Within B3LYP-D4/C-PCM with no outer waters, aqueous [Mn(C2H7NO)(OH)(H2O)3]⁺ (octahedral, sextet, ligand bound by 1 alcohol OH and 1 amine N, protonated at coordinated alcohol O; ligand, in any protonation state: ethanolamine) is found to have a max. harmonic vib. freq. of 3835 1/cm.
the monoanion [La(C6H5O7)(OH)(H2O)5]⁻ in water solution (square antiprismatic, singlet, ligand bound by 2 carboxyl O, protonated at alcohol O; ligand, in any protonation state: citrate) was studied in B3LYP-D4/C-PCM with no outer waters, where its max. harmonic vib. freq. equals 3836 1/cm.
Within B3LYP-D4/C-PCM with no outer waters, the water-solvated [Cd(C2H3O2)2(H2O)3] complex (distorted octahedral, singlet, ligand bound by 3 carboxyl O; ligand, in any protonation state: acetate) is found to have a max. harmonic vib. freq. of 3828 1/cm.
Within B3LYP-D4/C-PCM with no outer waters, [WO2F3(OH)]3− in water (distorted octahedral, doublet) is found to have a max. harmonic vib. freq. of 3770 1/cm.